First-principles data

WMo2Te2S4 (space group P3m1) by r2SCAN+rVV10 → volume 20.9 Å^3/atom
TlAgNpS3 (space group Cmcm, No. 63) by r2SCAN → calculated minimum direct band gap 0.99 eV, calculated energy gap including spin-orbit interaction 0.90 eV
Tl3CrNp2Te6 (space group C2/m, No. 12) by HSE06 → calculated E_gap 0.00 eV
FePd3Pt2 (space group Cmmm) by r2SCAN → R(450 nm) 70 %, R(550 nm) 70 %, R(633 nm) 71 %, R(650 nm) 72 %
RbCuPtCl6 (space group P312, No. 149) by r2SCAN+rVV10 → calculated direct gap E_g,dir with spin-orbit coupling included 0.40 eV
Fr2TlF4 (space group I4/mmm) by r2SCAN → R(450 nm) 5 %, R(550 nm) 3 %, R(633 nm) 3 %, R(650 nm) 3 %
FeNbO3F (space group P21/m, No. 11) by r2SCAN+U → elastic modulus c46 0.1 GPa
natrochalcite-type NaNi2H3S2O10 by r2SCAN+U → effective mass of electrons 14.00 m_0